DFT results

PET-OMat-S (machine-learned potential) run on PdY2Te in R3m finished: elastic tensor component C44 = 36.10 GPa, Poisson's ratio (Voigt–Reuss–Hill average) = 0.313, aggregate compressional wave velocity V_P = 3.935 km s⁻¹, transverse elastic wave velocity in the polycrystal = 2.052 km s⁻¹, Θ_D (elastic) = 226.2 K
GGA-PBEsol run on MnAl5 in P-62m finished: elastic tensor component C44 = 64.63 GPa, Poisson's ratio (Voigt–Reuss–Hill average) = 0.274, aggregate compressional wave velocity V_P = 7.450 km s⁻¹, transverse elastic wave velocity in the polycrystal = 4.158 km s⁻¹, Θ_D (elastic) = 570.2 K
SevenNet-l3i5 (machine-learned potential) run on Na2H6GeO6 in R-3 (remark: doubtful: it relaxed to a cell whose proportions differ from the given one's by over 8%) finished: elastic tensor component C44 = 20.59 GPa, Poisson's ratio (Voigt–Reuss–Hill average) = 0.326, aggregate compressional wave velocity V_P = 3.979 km s⁻¹, transverse elastic wave velocity in the polycrystal = 2.023 km s⁻¹, Θ_D (elastic) = 327.3 K
SevenNet-0 (machine-learned potential) run on AcAgPH in P4/nmm finished: elastic tensor component C44 = 43.27 GPa, Poisson's ratio (Voigt–Reuss–Hill average) = 0.335, aggregate compressional wave velocity V_P = 3.833 km s⁻¹, transverse elastic wave velocity in the polycrystal = 1.911 km s⁻¹, Θ_D (elastic) = 240.1 K
GFN1-xTB (tight binding) run on Ga5P2As2Sb in I-4m2 finished: elastic tensor component C44 = 34.79 GPa, Poisson's ratio (Voigt–Reuss–Hill average) = 0.295, Vickers hardness (empirical model) = 4.373 GPa, aggregate compressional wave velocity V_P = 4.628 km s⁻¹, transverse elastic wave velocity in the polycrystal = 2.494 km s⁻¹, Θ_D (elastic) = 286.1 K
PET-OMAD-S (machine-learned potential) run on ZrSi5C6 in R3 finished: elastic tensor component C44 = 122.0 GPa, Poisson's ratio (Voigt–Reuss–Hill average) = 0.245, aggregate compressional wave velocity V_P = 9.671 km s⁻¹, transverse elastic wave velocity in the polycrystal = 5.619 km s⁻¹, Θ_D (elastic) = 829.9 K
MACE-MPA-0 (machine-learned potential) run on AlNi2W in P4/mmm finished: elastic tensor component C44 = 145.4 GPa, Poisson's ratio (Voigt–Reuss–Hill average) = 0.318, aggregate compressional wave velocity V_P = 5.771 km s⁻¹, transverse elastic wave velocity in the polycrystal = 2.983 km s⁻¹, Θ_D (elastic) = 427.1 K
GFN1-xTB (tight binding) run on ordered Ta0.125Nb0.875 in P4/mmm finished: elastic tensor component C44 = 48.64 GPa, Poisson's ratio (Voigt–Reuss–Hill average) = 0.333, aggregate compressional wave velocity V_P = 4.275 km s⁻¹, transverse elastic wave velocity in the polycrystal = 2.141 km s⁻¹, Θ_D (elastic) = 269.0 K
PET-OMAD-S (machine-learned potential) run on ZnCdMgTe3 in R3m finished: elastic tensor component C44 = 12.50 GPa, Poisson's ratio (Voigt–Reuss–Hill average) = 0.337, aggregate compressional wave velocity V_P = 3.422 km s⁻¹, transverse elastic wave velocity in the polycrystal = 1.696 km s⁻¹, Θ_D (elastic) = 178.8 K
PET-OMat-S (machine-learned potential) run on La2PSe in P4/mmm finished: elastic tensor component C44 = 23.41 GPa, Poisson's ratio (Voigt–Reuss–Hill average) = 0.273, aggregate compressional wave velocity V_P = 4.596 km s⁻¹, transverse elastic wave velocity in the polycrystal = 2.567 km s⁻¹, Θ_D (elastic) = 280.4 K
GGA-PBEsol run on SrNiSnN in P4/nmm finished: elastic tensor component C44 = 17.09 GPa, Poisson's ratio (Voigt–Reuss–Hill average) = 0.353, aggregate compressional wave velocity V_P = 4.515 km s⁻¹, transverse elastic wave velocity in the polycrystal = 2.152 km s⁻¹, Θ_D (elastic) = 275.1 K
PET-MAD-S 1.6 (machine-learned potential) run on TiTaRe2Mo4 in R-3m finished: elastic tensor component C44 = 91.70 GPa, Poisson's ratio (Voigt–Reuss–Hill average) = 0.305, aggregate compressional wave velocity V_P = 4.892 km s⁻¹, transverse elastic wave velocity in the polycrystal = 2.591 km s⁻¹, Θ_D (elastic) = 345.2 K
MACE-MPA-0 (machine-learned potential) run on Cu2RuW in I4/mmm finished: elastic tensor component C44 = 120.1 GPa, Poisson's ratio (Voigt–Reuss–Hill average) = 0.357, aggregate compressional wave velocity V_P = 5.155 km s⁻¹, transverse elastic wave velocity in the polycrystal = 2.431 km s⁻¹, Θ_D (elastic) = 342.3 K
PET-OMAD-S (machine-learned potential) run on MgPt2Al in P4/mmm finished: elastic tensor component C44 = 87.18 GPa, Poisson's ratio (Voigt–Reuss–Hill average) = 0.308, aggregate compressional wave velocity V_P = 4.557 km s⁻¹, transverse elastic wave velocity in the polycrystal = 2.400 km s⁻¹, Θ_D (elastic) = 326.4 K
PET-MAD-S 1.6+D3(BJ) (machine-learned potential) run on Sc2CF2 in R-3m finished: elastic tensor component C44 = 11.29 GPa, Poisson's ratio (Voigt–Reuss–Hill average) = 0.261
PET-MAD-S 1.6 (machine-learned potential) run on MgBeGeTe4 in I-4 finished: elastic tensor component C44 = 26.80 GPa, Poisson's ratio (Voigt–Reuss–Hill average) = 0.264, aggregate compressional wave velocity V_P = 3.408 km s⁻¹, transverse elastic wave velocity in the polycrystal = 1.929 km s⁻¹, Θ_D (elastic) = 204.5 K